Task: estimate the HSE result for Li on Si's site in diamond cubic Si in Fd-3m.
Answer: minimum Li–Si interatomic distance in charge state +1 2.48 Å, displacement of Li from the lattice site in charge state +1 0.27 Å, minimum Li–Si interatomic distance in charge state 0 2.42 Å, displacement of Li from the lattice site in charge state 0 0.33 Å, minimum Li–Si interatomic distance in charge state -1 2.41 Å and displacement of Li from the lattice site in charge state -1 0.33 Å